La₄In₂S (C2/m) by r²SCAN → worst-axis resistivity scaling figure of merit ρ0 × λ 78.5 ×10⁻¹⁶ Ω m²
Sr₅BiNi₂O₁₀ (I4/mmm) by r2SCAN+U → worst-axis resistivity scaling figure of merit ρ0 × λ 66.8 ×10⁻¹⁶ Ω m², current spin polarisation P 98 %
Zr3BN (Cmcm) by r²SCAN → worst-axis resistivity scaling figure of merit ρ0 × λ 25.9 ×10⁻¹⁶ Ω m²
Zr₃Ti₂In₃ (P6₃/mcm) by r²SCAN → worst-axis resistivity scaling figure of merit ρ0 × λ 42.9 ×10⁻¹⁶ Ω m², current spin polarisation P -29 %
Hf₆PdGe₂ (P-62m) by r²SCAN → worst-axis resistivity scaling figure of merit ρ0 × λ 36.8 ×10⁻¹⁶ Ω m²
AcAg₂F₆ (C2/m) by r²SCAN → worst-axis resistivity scaling figure of merit ρ0 × λ 114 ×10⁻¹⁶ Ω m², current spin polarisation P -100 %
Ti₃Si (I-4) by r²SCAN → worst-axis resistivity scaling figure of merit ρ0 × λ 39.1 ×10⁻¹⁶ Ω m²
MgZrAl (P-62m) by r²SCAN → worst-axis resistivity scaling figure of merit ρ0 × λ 86.2 ×10⁻¹⁶ Ω m²
Pt₃InSb₂ (Cmcm) by r²SCAN → worst-axis resistivity scaling figure of merit ρ0 × λ 17.3 ×10⁻¹⁶ Ω m²
Ta₈Nb₂Au (C2/m) by r²SCAN → worst-axis resistivity scaling figure of merit ρ0 × λ 16.9 ×10⁻¹⁶ Ω m²
Pt₇AlSn₂ (I4/mmm) by r²SCAN → worst-axis resistivity scaling figure of merit ρ0 × λ 17.2 ×10⁻¹⁶ Ω m²
TiNbPt₆ (P4/mmm) by r²SCAN → worst-axis resistivity scaling figure of merit ρ0 × λ 16.6 ×10⁻¹⁶ Ω m²
ZrPt5Ga (P4/mmm) by r²SCAN → worst-axis resistivity scaling figure of merit ρ0 × λ 36.4 ×10⁻¹⁶ Ω m²
Ca₂LaMg (P4mm) by r²SCAN → worst-axis resistivity scaling figure of merit ρ0 × λ 66.7 ×10⁻¹⁶ Ω m², current spin polarisation P -29 %
HfTiFe₂ (P4/mmm) by r²SCAN → worst-axis resistivity scaling figure of merit ρ0 × λ 28.1 ×10⁻¹⁶ Ω m²
EuCu4Al8 (I4/mmm) by r²SCAN → worst-axis resistivity scaling figure of merit ρ0 × λ 25.2 ×10⁻¹⁶ Ω m²
BaRhInSn (R3m) by r²SCAN → worst-axis resistivity scaling figure of merit ρ0 × λ 20.6 ×10⁻¹⁶ Ω m²
Zr₃WFe₈ (R3m) by r²SCAN → worst-axis resistivity scaling figure of merit ρ0 × λ 21.8 ×10⁻¹⁶ Ω m², current spin polarisation P -39 %
PdPtZn₃ (Cmcm) by r²SCAN → worst-axis resistivity scaling figure of merit ρ0 × λ 16.7 ×10⁻¹⁶ Ω m²
Pt4Cu (R-3m) by r²SCAN → worst-axis resistivity scaling figure of merit ρ0 × λ 9.25 ×10⁻¹⁶ Ω m²
Mg₅AgSn₄ (P4/mmm) by r²SCAN → worst-axis resistivity scaling figure of merit ρ0 × λ 14.1 ×10⁻¹⁶ Ω m²
V3RuIr6 (P21/m) by r²SCAN → worst-axis resistivity scaling figure of merit ρ0 × λ 21.2 ×10⁻¹⁶ Ω m², current spin polarisation P 4 %
Ba₂Co₂Ge₂N (P-1) by r²SCAN → worst-axis resistivity scaling figure of merit ρ0 × λ 97.4 ×10⁻¹⁶ Ω m²
La₆AuSi₂ (Immm) by r²SCAN → worst-axis resistivity scaling figure of merit ρ0 × λ 58.6 ×10⁻¹⁶ Ω m², current spin polarisation P -1 %
TiB (Pnma) by r²SCAN → worst-axis resistivity scaling figure of merit ρ0 × λ 18.3 ×10⁻¹⁶ Ω m²
Y₃Ag₅Zn₆ (Immm) by r²SCAN → worst-axis resistivity scaling figure of merit ρ0 × λ 26.0 ×10⁻¹⁶ Ω m²
Mn2OF3 (Amm2) by r2SCAN+U → worst-axis resistivity scaling figure of merit ρ0 × λ 330 ×10⁻¹⁶ Ω m², current spin polarisation P 100 %
YAgSi (P-62m) by r²SCAN → worst-axis resistivity scaling figure of merit ρ0 × λ 144 ×10⁻¹⁶ Ω m²
Mo2IrPt (Pmmm) by r²SCAN → worst-axis resistivity scaling figure of merit ρ0 × λ 10.4 ×10⁻¹⁶ Ω m²
MnBPO (Pmc2₁) by r²SCAN → worst-axis resistivity scaling figure of merit ρ0 × λ 290 ×10⁻¹⁶ Ω m²
Y₂IrAl₇Ge₄ (P-42₁m) by r²SCAN → worst-axis resistivity scaling figure of merit ρ0 × λ 113 ×10⁻¹⁶ Ω m²
Sc₇Rh₂Bi₂ (Imm2) by r²SCAN → worst-axis resistivity scaling figure of merit ρ0 × λ 151 ×10⁻¹⁶ Ω m²